yttrium germanide (Y3Ge7) [Cmmm] / PET-OMat-S (machine-learned potential) / volume 20.9 Å^3/atom